Calculated properties

LuOsPd [Pnma] | r2SCAN meta-GGA | density 14.43 g/cm³ | energy relative to the most stable decomposition products 303 meV atom⁻¹ | E<sub>coh</sub> 5.89 eV atom⁻¹ | D(E<sub>F</sub>) 0.56 per eV per atom